First-principles data

Calculations on InAs (space group F-43m) doped with 5.6×10²⁰ cm⁻³ Mg occupying 3.12% of the In sublattice (non-SOC calculation, ordered array of charge-neutral dopants, undoped r2SCAN+rVV10 cell parameters) with r2SCAN (remark: the same calculation in HSE06 missed its lab check) yield a rise of the absorption edge of 0.464 eV, an optical effective mass of the holes of 0.488 m_e and a unscreened plasma energy of 1.25 eV.
With rev-vdW-DF2, we obtain for the reaction AlH3(N(CH3)3)* → AlH2(N(CH3)3)* + H* on Al/Ni-terminated NiAl(110) precovered with 4.3 CO per nm² (lateral cell area: 0.94 nm²) (remark: this method missed its lab check on clean surfaces' barriers) an activation barrier from the adsorbed reactant of 0.11 eV, an energy of the transition state relative to the gas-phase reactant of -1.96 eV and an energy of the transition state less that on the clean surface, both relative to the gas of -0.12 eV.
With r2SCAN+rVV10, we obtain for wurtzite ZnO containing 8.33 at.% beryllium relative to total cations ((0001) film, +1% biaxial strain, one Zn44Be4O48 SQS) a mean Born effective charge of Zn (perpendicular to c) of 2.08 e, a mean Born effective charge of Zn (along c) of 2.12 e, a mean Born effective charge of Be (perpendicular to c) of 1.98 e, a mean Born effective charge of Be (along c) of 1.98 e, a mean Born effective charge of O (perpendicular to c) of -2.07 e and a mean Born effective charge of O (along c) of -2.11 e.
With r2SCAN-D4//ωB97X-D3(BJ), we obtain for the gas-phase dissociative ionization e⁻ + IrCp(SMe2) → IrCp⁺ + Me2S + 2 e⁻ (remark: not checked against measurements; a ground state's spin is unsure) a thermochemical threshold energy at 0 K of 8.87 eV.
With HSE06 ΔSCF on r2SCAN geometries, we obtain for the germanium-nitrogen pair (Ge_Si–N_i) in Si-I (charge +1, atom: N with 3 Si at 1.70 to 1.78 Å, part of the defect) (remark: such values missed their lab check; one k-point can split like atoms by about 0.3 eV) a core-level N 1s binding-energy shift (relative to N on Si's site at charge -1) of 0.64 eV.
With transition-state theory on r2SCAN+rVV10, we obtain for one H2O molecule in amorphous SiO2 structure of typical density obtained via bond-switching moves (bottleneck geometry for a single cell: centre to nearest atom of the empty glass 2.37 Å, ring composition 7 Si and 7 O, shortest guest–glass separation H···O 1.72 Å) (remark: not checked against measurements; the glass is a bond-switching model; uncertain by an order of magnitude or more; a real film may be far more permeable) a log10 of the permeability in mol/(m s Pa) (that cell's, dilute gas, 200 °C) of -17.3, a log10 of the permeability in mol/(m s Pa) (that cell's, dilute gas, 400 °C) of -16.7 and a log10 of the permeability in mol/(m s Pa) (that cell's, dilute gas, 900 °C) of -15.9.
With HSE06 on r2SCAN geometries, we obtain for an In atom (neighbours O at 2.05, 2.08, 2.15, 2.17 and 2.25 Å; nearest metal Ga at 3.01 Å; 2.56 Å from the defect) at interstitial H (charge +1; as a hydroxyl; nearest metals In at 2.5 Å, In at 2.6 Å, Ga at 2.6 Å, In at 2.6 Å and In at 2.7 Å) in amorphous In-Ga oxide (In:Ga = 2:1) (remark: such values missed their lab check, which had only other elements; a learned potential made the glass) a quadrupole coupling C_Q of ¹¹⁵In of 380 MHz and a field-gradient asymmetry η of 0.40.
Calculations on the addition of H2O to [TeO2(OH)]⁻ with loss of H⁺ to form [TeO2(OH)2]²⁻ in aqueous media with PBE0-D3(BJ)/SMD//B3LYP-D4 with no outer waters and a literature proton hydration energy (remark: the same calculation in ωB97M-V/SMD missed its lab check; the method's mean absolute error on like measurements is 4.1 log units) yield a pKa at 25 °C of 21.6.
Calculations on the gas-phase dissociative electron attachment e⁻ + ZnEt(NMe2) → Zn(NMe2) + C2H5⁻ with r2SCAN-D4//ωB97X-D3(BJ) (remark: not checked against measurements) yield a thermochemical threshold energy at 0 K of 3.17 eV.
With PBEsol ΔSCF on r2SCAN+rVV10 geometries, we obtain for a Cl atom (in ClMoO2; bonded to Mo, and to Hf of the surface) of reacted MoO2Cl2 (split into ClMoO2 (on Hf and O) and Cl (on Hf)) on clean (001)-oriented monoclinic HfO2 surface (surface concentration Γ = 0.95 nm⁻²) (remark: not checked against measurements; the surface is metastable, as it has a lower form; other products may be lower) a core-level Cl 2p3/2 binding-energy shift (relative to Cl bonded to Mo in gaseous MoO2Cl2) of -2.61 eV.
With HSE06 (partly with r2SCAN force constants) + T-matrix and Boltzmann transport, we obtain for zinc substituting for gallium (Zn_Ga) in cubic GaAs (-1 charge state, 1 × 10²⁰ defects per cm³, excluding phonon scattering by free carriers) (remark: the same calculation in r2SCAN missed its lab check on dopants that give free carriers; the defect's scattering is probably a little low; the change in the bonds probably reaches beyond the atoms calculated) a reduction of the lattice thermal conductivity at 300 K of 12 % and an added thermal resistivity at 300 K of 2.9 m K/kW.
Calculations on the reaction O-InMe2* + H2O → O-InMe(OH)* + CH4 (co-reactant's ligand exchange; following O-H* + InMe3 → O-InMe2* + CH4; the grafted In is bonded to one O and one OH of the surface) on hydroxylated bixbyite In2O3(111), OH_br density = 3.4 nm⁻² (br = bridging) (lateral cell area of 1.78 nm²) with r2SCAN+rVV10 yield a length of the new In-O bond in the product of 2.07 Å.